r2SCAN+rVV10 run on RuO4 adsorbed on silanol-terminated α-cristobalite SiO2(101), 4.9 single (non-geminal) silanols per nm², 0.61 intact molecules per nm² (remark: this method missed its lab check) finished: adsorption energy (negative if bound) = -0.45 eV
RPBE//rev-vdW-DF2 run on CH3N adsorbed on Al-terminated γ-TiAl(110) (remark: the same calculation in rev-vdW-DF2 missed its lab check) finished: formation energy relative to CH4(g), NH3(g) and H2(g) = 0.81 eV